{"compound": "β-Ti3Au", "system": "substitutional tungsten on the gold site, 1 in every 8 substituted", "method": "PBEsol", "substitutional energy [eV]": 1.85}
{"compound": "NbRu3Ge2 (niobium ruthenium germanide)", "space_group": "P4/mmm", "system": "(101) surface, slab thickness = 5.7 Å", "method": "HSE06", "remark": "doubtful: it includes the strain energy of another functional's geometry", "γ_surf [J/m^2]": 2.09}